r2SCAN predicts that an O atom (bonded to 1 Ga and 2 Zn; 3.08 Å from the defect) at an O vacancy with one H 2.9 Å away (charge -1; as H on metal; the missing O was bonded to 3 In; the metals nearest to the vacant site are In at 1.9 Å, In at 1.9 Å, In at 2.0 Å, Zn at 2.9 Å and Ga at 3.5 Å) in melt-quenched amorphous InGaZnO4 (quench rate 3 K/ps) (remark: such values missed their lab check; a learned potential made the glass; metals trap two of the electrons, and in HSE06 such forms are almost never as stable as charge +1; includes a lasting rearrangement of the glass) has a C_Q(¹⁷O) of 5.04 MHz and a quadrupolar asymmetry parameter ηQ of 0.26.
r²SCAN+rVV10 predicts that one triplet O2 molecule in amorphous As2Se3 (at one cell's lowest site, centred 2.81 Å from the nearest atom of the undisturbed glass, closest contact O to Se 3.37 Å) (remark: not checked against measurements; a learned potential made the glass; the search can miss sites where the gas takes an electron or reacts) has an energy of solution from the gas phase (negative if energetically favourable) of -0.21 eV and a zero-point energy (ZPE) contribution to the energy of solution of 0.01 eV.